Computed values

| formula | system | method | remark | result |
|---|---|---|---|---|
| AlMe3 adsorbed on α-cristobalite SiO2(101) with 4.9 OCH3 per nm² | molecularly adsorbed at 0.61 per nm² | RPBE-D3//r2SCAN+rVV10 | not checked against measurements; at best metastable, as a reacted form is lower in r2SCAN+rVV10 | adsorption energy with respect to half a free trimethylaluminum dimer -0.37 eV |
| AlCl3 adsorbed on bare RuAl(110) | coverage 1.00 per nm², intact | vdW-DF2 | the same calculation in r2SCAN+rVV10 missed its lab check; at best metastable, as a reacted form is lower in r2SCAN+rVV10 | adsorption energy per half Al2Cl6 molecule consumed, free Al2Cl6 as reference -0.98 eV |
| clean NiO(100) with adsorbed AlCl3 | molecularly adsorbed at 0.73 per nm² | RPBE-D3//r2SCAN+rVV10 | not checked against measurements; no Hubbard U | adsorption energy per half Al2Cl6 molecule consumed, free Al2Cl6 as reference -2.01 eV |
| single Kr atom on free-standing nanoporous graphene (one hexagon of six C atoms removed, 6 pore-edge atoms substituted by O) | - | HSE06-D3(BJ) on r2SCAN+rVV10 geometries | r2SCAN+rVV10 missed its lab check on the few such cases measured | E_ads (physisorption, negative = bound) -0.153 eV |
| surface-bound atomic chlorine on copper (110) | Cl areal density 1.8 nm⁻², minimum-energy site | BEEF-vdW on rescaled rev-vdW-DF2 geometries | the same calculation in rev-vdW-DF2 missed its lab check on pure metals | adsorption energy (Cl taken from gaseous HCl minus ½ H2, negative if exothermic) -1.23 eV |
| GaN (0001) growth surface, 2×2, with N adatoms and H surface coverage | reaction GaH(g) → GaH* (adsorption of a growth species), surface supercell of 1.05 nm² | rev-vdW-DF2//r2SCAN+rVV10 | not checked against measurements; a bond of the slab itself opens | energy of adsorption (negative when energetically favourable) -2.14 eV |
| AlMe3 adsorbed on Si(111), with one CH3 on each top Si atom | molecularly adsorbed at 0.87 per nm² | r2SCAN+rVV10 | not checked against measurements | adsorption energy with respect to half a free trimethylaluminum dimer 0.10 eV |
| isolated CH4 molecule on unsupported graphene with a V_6 pore (one hexagon removed) terminated by 6 H atoms, one per edge atom | - | HSE06-D3(BJ) on r2SCAN+rVV10 geometries | r2SCAN+rVV10 missed its lab check on the few such cases measured | E_ads (physisorption, negative = bound) -0.174 eV |
| AlMe2Cl adsorbed on hydroxylated hexagonal La2O3(0001), with 10.0 OH per nm² | molecularly adsorbed at 0.83 per nm² | ωB97M-V//r2SCAN+rVV10 | not checked against measurements; one of several forms of this termination; the surface is metastable, as it has a lower form | adsorption energy relative to half a free dimethylaluminium chloride molecule, [AlMe2Cl]2 -2.11 eV |
| one Ne atom on free-standing monolayer 1H-WS2 with two S vacancies, one in each face and as close as they can be | - | HSE06-D3(BJ) on r2SCAN+rVV10 geometries | r2SCAN+rVV10 missed its lab check on the few such cases measured | E_ads (physisorption, negative = bound) -0.053 eV |
| clean Si(001)-2×1, with its top layer of As | reaction P2(g) → P2* (adsorption of a growth species), 2.36 nm² cell | HSE06-D3(BJ)//r2SCAN+rVV10 | not checked against measurements | energy of adsorption (negative when energetically favourable) -0.66 eV |
| bare AlN(000-1)-2×2 surface with Al adatoms | reaction GaCH3(g) → GaCH3* (adsorption of a growth species), surface supercell of 1.00 nm² | r2SCAN+rVV10 | not checked against measurements | energy of adsorption (negative when energetically favourable) -2.61 eV |